{"compound": "strontium replacing hafnium paired with a vacancy of oxygen at the 180-degree domain wall on (010) in polar orthorhombic (Pca21) HfO2", "system": "Pbca-type DW (tetragonal-mode reversal, no polar-layer shift), charge state 0, complex at (0, 0, 0) and (0.25, -0.25, 0.25) of the nonpolar parent, 3-coordinate O site, 53 Å² of DW per complex, DW migration with O crossing the cation plane", "method": "LDA on r2SCAN+rVV10 geometries", "remark": "not checked against measurements", "E_a for the wall step through the defect, easier direction [eV]": 0.717, "ΔE‡ of the domain-wall step through the defect, harder direction [eV]": 0.907, "ΔE_barrier for the DW to pass the defect, overall, easier direction [eV]": 0.956, "overall energy barrier for the domain wall to pass the defect, harder direction [eV]": 1.063, "domain-wall motion barrier without the defect, for the same wall area [eV]": 0.840}
{"compound": "Sc_Al–V_N pair at the 180° domain wall lying in the (10-10) plane of wurtzite AlN", "system": "zigzag IDB*, defect charge +1 e, positions (0.333, 0.667, 0) and (0.333, 0.667, -0.5) in fractions of the non-polar parent unit cell, 1 defect/93 Å² of domain wall, wall constrained to stay flat while moving", "method": "PBEsol on r2SCAN+rVV10 geometries", "remark": "not checked against measurements; uncorrected for its images' field, which can attract the wall", "E_a for the wall step through the defect, easier direction [eV]": 2.775, "ΔE‡ of the domain-wall step through the defect, harder direction [eV]": 3.072, "ΔE_barrier for the DW to pass the defect, overall, easier direction [eV]": 3.153, "overall energy barrier for the domain wall to pass the defect, harder direction [eV]": 3.321}
{"compound": "a vacancy of O at the 180° domain wall on (010) in polar orthorhombic (Pca21) Hf0.5Zr0.5O2", "system": "with the tetragonal pattern reversed and the polar layers in register, which is locally Pbca, cations ordered in planes that alternate along c, at +1% biaxial strain across the polar axis, charge 0, defect at (0.25, 0.75, 0.25) of the non-polar parent's cell, 3-fold O site, one defect per 53 Å² of wall, wall moving with oxygen crossing the cation plane", "method": "PBEsol on r2SCAN+rVV10 geometries", "remark": "not checked against measurements", "E_a for the wall step through the defect, easier direction [eV]": 0.705, "ΔE‡ of the domain-wall step through the defect, harder direction [eV]": 0.760, "ΔE_barrier for the DW to pass the defect, overall, easier direction [eV]": 0.789, "overall energy barrier for the domain wall to pass the defect, harder direction [eV]": 0.804, "domain-wall motion barrier without the defect, for the same wall area [eV]": 0.762}
{"compound": "wurtzite AlN with Si replacing Al at the 180° domain wall on (21-30)", "system": "IDB* inversion domain boundary, kinks every 2½ unit cells, wall step by motion of these kinks, defect charge +1, 1 defect per 82 Å² of wall", "method": "HSE06 on r2SCAN+rVV10 geometries", "remark": "not checked against measurements; uncorrected for its images' field, which can attract the wall", "E_a for the wall step through the defect, easier direction [eV]": 1.616, "ΔE‡ of the domain-wall step through the defect, harder direction [eV]": 1.616, "ΔE_barrier for the DW to pass the defect, overall, easier direction [eV]": 1.616, "overall energy barrier for the domain wall to pass the defect, harder direction [eV]": 1.677}
{"compound": "wurtzite AlN with Nd replacing Al at the 180° domain wall on (10-10)", "system": "zigzag inversion domain boundary (IDB*), charge state q = 0, one defect per 93 Å² of wall, planar wall motion", "method": "PBEsol on r2SCAN+rVV10 geometries", "remark": "not checked against measurements", "E_a for the wall step through the defect, easier direction [eV]": 3.105, "ΔE‡ of the domain-wall step through the defect, harder direction [eV]": 3.183, "ΔE_barrier for the DW to pass the defect, overall, easier direction [eV]": 3.202, "overall energy barrier for the domain wall to pass the defect, harder direction [eV]": 3.235, "domain-wall motion barrier without the defect, for the same wall area [eV]": 2.868}
{"compound": "tetragonal BaTiO3 with N replacing O at the 180° domain wall on (100)", "system": "epitaxially strained to SrTiO3 (a and b fixed), charge state q = -1, defect at fractional coordinates (0.5, 0.5, 0) of the non-polar parent cell, one defect per 65 Å² of wall, planar wall motion", "method": "HSE06 on r2SCAN+rVV10 geometries", "remark": "not checked against measurements; uncorrected for its images' field, which can attract the wall; may not be converged with the cell's length", "E_a for the wall step through the defect, easier direction [eV]": 0.396, "ΔE‡ of the domain-wall step through the defect, harder direction [eV]": 0.397, "ΔE_barrier for the DW to pass the defect, overall, easier direction [eV]": 0.420, "overall energy barrier for the domain wall to pass the defect, harder direction [eV]": 0.421}
{"compound": "neodymium substituted on the hafnium site at the 180° domain wall on (010) in ferroelectric Pca2_1 Hf0.5Zr0.5O2", "system": "wall: locally Pbca with tetragonal pattern reversed and polar layers in register, cation order: alternating planes along c, charge: -1, defect position: (0, 0, 0) in nonpolar parent cell, wall area per defect: 53 Å², wall motion: O crosses cation plane", "method": "r2SCAN on r2SCAN+rVV10 geometries", "remark": "not checked against measurements; uncorrected for its images' field, which can attract the wall", "E_a for the wall step through the defect, easier direction [eV]": 0.831, "ΔE‡ of the domain-wall step through the defect, harder direction [eV]": 0.898, "ΔE_barrier for the DW to pass the defect, overall, easier direction [eV]": 0.861, "overall energy barrier for the domain wall to pass the defect, harder direction [eV]": 0.928}
{"compound": "aluminum substituted on the zirconium site at the 180° domain wall on (010) in ferroelectric Pca2_1 ZrO2", "system": "opposite tetragonal-mode signs in the two domains, no polar-layer offset (locally Pbca), q = -1, defect at nonpolar parent coordinates (0, 0, 0), 54 Å² of DW per defect, DW motion with O crossing the cation plane", "method": "r2SCAN on r2SCAN+rVV10 geometries", "remark": "not checked against measurements; uncorrected for its images' field, which can attract the wall", "E_a for the wall step through the defect, easier direction [eV]": 0.521, "ΔE‡ of the domain-wall step through the defect, harder direction [eV]": 0.776, "ΔE_barrier for the DW to pass the defect, overall, easier direction [eV]": 0.932, "overall energy barrier for the domain wall to pass the defect, harder direction [eV]": 0.949}
{"compound": "wurtzite AlN with O replacing N at the 180° domain wall on (21-30)", "system": "IDB*, 1 kink/2½ cells, kinks shift with the DW step, ε_biaxial = -2% ⊥ polar axis, q = +1, 1 defect/81 Å² of DW", "method": "r2SCAN on r2SCAN+rVV10 geometries", "remark": "not checked against measurements; uncorrected for its images' field, which can attract the wall", "E_a for the wall step through the defect, easier direction [eV]": 1.084, "ΔE‡ of the domain-wall step through the defect, harder direction [eV]": 1.088, "ΔE_barrier for the DW to pass the defect, overall, easier direction [eV]": 1.410, "overall energy barrier for the domain wall to pass the defect, harder direction [eV]": 1.456}
{"compound": "wurtzite AlN with Ge replacing Al at the 180° domain wall on (11-20)", "system": "armchair inversion domain boundary, supercell charge +1, wall cross-section 107 Å² per defect, wall advancing without bending", "method": "LDA on r2SCAN+rVV10 geometries", "remark": "not checked against measurements; uncorrected for its images' field, which can attract the wall", "E_a for the wall step through the defect, easier direction [eV]": 2.154, "ΔE‡ of the domain-wall step through the defect, harder direction [eV]": 2.154, "ΔE_barrier for the DW to pass the defect, overall, easier direction [eV]": 2.234, "overall energy barrier for the domain wall to pass the defect, harder direction [eV]": 2.234}
{"compound": "V in place of Nb at the 180° domain wall on (11-20) in R3c LiNbO3", "system": "the Y wall, charge 0, defect at (0, 0, 0) of the non-polar parent's rhombohedral cell, one defect per 82 Å² of wall", "method": "r2SCAN+rVV10", "remark": "not checked against measurements", "E_a for the wall step through the defect, easier direction [eV]": 0.325, "ΔE‡ of the domain-wall step through the defect, harder direction [eV]": 0.325, "ΔE_barrier for the DW to pass the defect, overall, easier direction [eV]": 0.449, "overall energy barrier for the domain wall to pass the defect, harder direction [eV]": 0.449, "domain-wall motion barrier without the defect, for the same wall area [eV]": 0.212}
{"compound": "a proton bound to O at the 180° domain wall on (11-20) in R3c LiNbO3", "system": "the Y wall, charge +1, defect at (0.875, 0.25, 0.625) of the non-polar parent's rhombohedral cell, one defect per 82 Å² of wall", "method": "r2SCAN on r2SCAN+rVV10 geometries", "remark": "not checked against measurements; uncorrected for its images' field, which can attract the wall", "E_a for the wall step through the defect, easier direction [eV]": 0.028, "ΔE‡ of the domain-wall step through the defect, harder direction [eV]": 0.113, "ΔE_barrier for the DW to pass the defect, overall, easier direction [eV]": 0.556, "overall energy barrier for the domain wall to pass the defect, harder direction [eV]": 0.595}
{"compound": "lanthanum substituted on the zirconium site at the 180° domain wall on (100) in ferroelectric Pca2_1 ZrO2", "system": "with the tetragonal pattern reversed and the polar layers in register, charge -1, defect at (0, 0, 0) of the non-polar parent's cell, one defect per 51 Å² of wall, wall moving with oxygen crossing the cation plane", "method": "LDA on r2SCAN+rVV10 geometries", "remark": "not checked against measurements; uncorrected for its images' field, which can attract the wall", "E_a for the wall step through the defect, easier direction [eV]": 0.017, "ΔE‡ of the domain-wall step through the defect, harder direction [eV]": 0.226, "ΔE_barrier for the DW to pass the defect, overall, easier direction [eV]": 0.462, "overall energy barrier for the domain wall to pass the defect, harder direction [eV]": 0.519}
{"compound": "Sc in place of Ga paired with a vacancy of N at the 180° domain wall on (10-10) in wurtzite GaN", "system": "the zigzag inversion boundary IDB*, charge +1, defect at (0.333, 0.667, 0) and (0.333, 0.667, -0.5) of the non-polar parent's cell, one defect per 99 Å² of wall, wall moving held flat", "method": "HSE06 on r2SCAN+rVV10 geometries", "remark": "not checked against measurements; uncorrected for its images' field, which can attract the wall", "E_a for the wall step through the defect, easier direction [eV]": 3.084, "ΔE‡ of the domain-wall step through the defect, harder direction [eV]": 3.489, "ΔE_barrier for the DW to pass the defect, overall, easier direction [eV]": 3.842, "overall energy barrier for the domain wall to pass the defect, harder direction [eV]": 3.859}
{"compound": "Sc in place of Hf at the 180° domain wall on (010) in polar orthorhombic (Pca21) HfO2", "system": "with the tetragonal pattern kept and the polar layers in register, charge -1, defect at (0, 0, 0) of the non-polar parent's cell, one defect per 53 Å² of wall, wall moving with oxygen staying in its cation tetrahedron", "method": "PBEsol on r2SCAN+rVV10 geometries", "remark": "not checked against measurements; uncorrected for its images' field, which can attract the wall", "E_a for the wall step through the defect, easier direction [eV]": 0.178, "ΔE‡ of the domain-wall step through the defect, harder direction [eV]": 0.274, "ΔE_barrier for the DW to pass the defect, overall, easier direction [eV]": 0.403, "overall energy barrier for the domain wall to pass the defect, harder direction [eV]": 0.404}
{"compound": "La in place of Hf paired with a vacancy of O at the 180° domain wall on (010) in polar orthorhombic (Pca21) HfO2", "system": "with the tetragonal pattern reversed and the polar layers in register, which is locally Pbca, charge +1, defect at (0, 0, 0) and (0.25, -0.25, 0.25) of the non-polar parent's cell, 3-fold O site, one defect per 53 Å² of wall, wall moving with oxygen crossing the cation plane", "method": "PBEsol on r2SCAN+rVV10 geometries", "remark": "not checked against measurements; the defect's form is only metastable; uncorrected for its images' field, which can attract the wall", "E_a for the wall step through the defect, easier direction [eV]": 0.756, "ΔE‡ of the domain-wall step through the defect, harder direction [eV]": 0.932, "ΔE_barrier for the DW to pass the defect, overall, easier direction [eV]": 0.975, "overall energy barrier for the domain wall to pass the defect, harder direction [eV]": 1.040}
{"compound": "Y in place of Al at the 180° domain wall on (10-10) in wurtzite AlN", "system": "the zigzag inversion boundary IDB*, at +4% biaxial strain across the polar axis, charge 0, one defect per 94 Å² of wall, wall moving held flat", "method": "HSE06 on r2SCAN+rVV10 geometries", "remark": "not checked against measurements", "E_a for the wall step through the defect, easier direction [eV]": 1.946, "ΔE‡ of the domain-wall step through the defect, harder direction [eV]": 2.167, "ΔE_barrier for the DW to pass the defect, overall, easier direction [eV]": 2.173, "overall energy barrier for the domain wall to pass the defect, harder direction [eV]": 2.181, "domain-wall motion barrier without the defect, for the same wall area [eV]": 1.975}
{"compound": "Al in place of Ti at the 180° domain wall on (100) in tetragonal PbTiO3", "system": "with a and b clamped to SrTiO3, charge -1, defect at (0.5, 0.5, 0.5) of the non-polar parent's cell, one defect per 65 Å² of wall, wall moving held flat", "method": "HSE06 on r2SCAN+rVV10 geometries", "remark": "not checked against measurements; uncorrected for its images' field, which can attract the wall; may not be converged with the cell's length", "E_a for the wall step through the defect, easier direction [eV]": 0.293, "ΔE‡ of the domain-wall step through the defect, harder direction [eV]": 0.294, "ΔE_barrier for the DW to pass the defect, overall, easier direction [eV]": 0.539, "overall energy barrier for the domain wall to pass the defect, harder direction [eV]": 0.540}
{"compound": "wurtzite GaN with Lu replacing Ga at the 180° domain wall on (21-30)", "system": "IDB* inversion domain boundary, kinks every 2½ unit cells, wall step by motion of these kinks, defect charge 0, 1 defect per 87 Å² of wall", "method": "PBEsol on r2SCAN+rVV10 geometries", "remark": "not checked against measurements", "E_a for the wall step through the defect, easier direction [eV]": 0.857, "ΔE‡ of the domain-wall step through the defect, harder direction [eV]": 0.867, "ΔE_barrier for the DW to pass the defect, overall, easier direction [eV]": 1.192, "overall energy barrier for the domain wall to pass the defect, harder direction [eV]": 1.252, "domain-wall motion barrier without the defect, for the same wall area [eV]": 1.095}
{"compound": "tetragonal PbTiO3 with Bi replacing Pb at the 180° domain wall on (100)", "system": "epitaxially strained to SrTiO3 (a and b fixed), charge state q = +1, defect at fractional coordinates (0, 0, 0) of the non-polar parent cell, one defect per 65 Å² of wall, planar wall motion", "method": "HSE06 on r2SCAN+rVV10 geometries", "remark": "not checked against measurements; uncorrected for its images' field, which can attract the wall; may not be converged with the cell's length", "E_a for the wall step through the defect, easier direction [eV]": 0.267, "ΔE‡ of the domain-wall step through the defect, harder direction [eV]": 0.564}
{"compound": "Y in place of Hf paired with a vacancy of O at the 180° domain wall on (010) in polar orthorhombic (Pca21) Hf0.5Zr0.5O2", "system": "with the tetragonal pattern reversed and the polar layers in register, which is locally Pbca, cations ordered in planes that alternate along c, charge +1, defect at (0, 0, 0) and (0.25, -0.25, 0.25) of the non-polar parent's cell, 3-fold O site, one defect per 53 Å² of wall, wall moving with oxygen crossing the cation plane", "method": "PBEsol on r2SCAN+rVV10 geometries", "remark": "not checked against measurements; uncorrected for its images' field, which can attract the wall", "E_a for the wall step through the defect, easier direction [eV]": 0.876, "ΔE‡ of the domain-wall step through the defect, harder direction [eV]": 0.984, "ΔE_barrier for the DW to pass the defect, overall, easier direction [eV]": 0.951, "overall energy barrier for the domain wall to pass the defect, harder direction [eV]": 0.984}
{"compound": "Ga in place of Zn at the 180° domain wall on (10-10) in wurtzite ZnO", "system": "the zigzag inversion boundary IDB*, charge +1, one defect per 101 Å² of wall, wall moving held flat", "method": "HSE06 on r2SCAN+rVV10 geometries", "remark": "not checked against measurements; uncorrected for its images' field, which can attract the wall", "E_a for the wall step through the defect, easier direction [eV]": 1.416, "ΔE‡ of the domain-wall step through the defect, harder direction [eV]": 1.550, "ΔE_barrier for the DW to pass the defect, overall, easier direction [eV]": 1.563, "overall energy barrier for the domain wall to pass the defect, harder direction [eV]": 1.579}
{"compound": "tetragonal PbTiO3 with Hf replacing Ti at the 180° domain wall on (100)", "system": "epitaxially strained to SrTiO3 (a and b fixed), charge state q = 0, defect at fractional coordinates (0.5, 0.5, 0.5) of the non-polar parent cell, one defect per 65 Å² of wall, planar wall motion", "method": "HSE06 on r2SCAN+rVV10 geometries", "remark": "not checked against measurements; may not be converged with the cell's length", "E_a for the wall step through the defect, easier direction [eV]": 0.267, "ΔE‡ of the domain-wall step through the defect, harder direction [eV]": 0.268, "ΔE_barrier for the DW to pass the defect, overall, easier direction [eV]": 0.507, "overall energy barrier for the domain wall to pass the defect, harder direction [eV]": 0.507, "domain-wall motion barrier without the defect, for the same wall area [eV]": 0.402}
{"compound": "fluorine substituted for oxygen at the 180° domain wall on the (11-20) plane of LiNbO3 (space group R3c)", "system": "for the Y wall, with a charge-+1 defect at (0.625, 0.875, 0.25) in rhombohedral coordinates of the non-polar parent and a wall defect density of 1 per 82 Å²", "method": "r2SCAN+rVV10", "remark": "not checked against measurements; uncorrected for its images' field, which can attract the wall", "E_a for the wall step through the defect, easier direction [eV]": 0.115, "ΔE‡ of the domain-wall step through the defect, harder direction [eV]": 0.262, "ΔE_barrier for the DW to pass the defect, overall, easier direction [eV]": 0.430, "overall energy barrier for the domain wall to pass the defect, harder direction [eV]": 0.449}